DFT results

At the LAK with a full core hole on r2SCAN geometries level, an O atom (neighbours Ga at 1.92 Å (which has 4 O), Zn at 2.08 Å (4 O), Zn at 2.08 Å (4 O), In at 2.18 Å (5 O)) in InGaZnO4 in the amorphous phase (sample 4, generated by quenching, no defect introduced, smeared by 1 eV, energy axis anchored to the peak position measured for ZnO) (remark: such values missed their lab check; a learned potential made the glass) shows an O K-edge absorption onset at a cross section of 0.25 Mb of 532.20 eV, an O K-edge absorption centroid position in the 528–548 eV window of 538.40 eV, an energy of the 1st of 4 peaks in the oxygen K-edge X-ray absorption spectrum of 535.2 eV, an O K-edge photoabsorption peak location (no. 2 of 4) of 536.7 eV, a hν at O K-edge XAS peak 3 of 4 of 542.3 eV and an O K-edge XAS peak position (4th of 4 peaks) of 545.0 eV.